First-principles data

With r²SCAN, we obtain for the Gd(In) defect (site 2 of 2) in bixbyite indium oxide (1 in every 16 substituted) a total spin magnetic moment of the cell of 7 Bohr magnetons and a maximum atom-resolved spin moment of 6.900 Bohr magnetons.

With r2SCAN+rVV10, we obtain for the Ni(Cu) defect in Cu2CrGaO4 (space group C2/m, monoclinic) (1 in every 8 substituted) a total spin magnetic moment of the cell of 1 Bohr magnetons and a maximum atom-resolved spin moment of 2.552 Bohr magnetons.